Simulation summary

* AlB2-type CrB2 [P6/mmm]: DFT (LDA) net moment 0.27 μB/atom
* AgAlSnSe4 [I-4]: DFT (r2SCAN) lowest optical phonon at the zone centre (negative if imaginary) 45.83 cm⁻¹, mean electronic relative permittivity 6.921, long-wavelength refractive index (mean over directions) 2.631
* LaAgOSe [P4/nmm]: DFT (PBEsol) lowest optical phonon at the zone centre (negative if imaginary) 47.13 cm⁻¹
* Al5P2AsSb2 [R3m], at the lattice parameters of Ga5P2AsSb2: hybrid DFT (HSE06) computed band gap 0.91 eV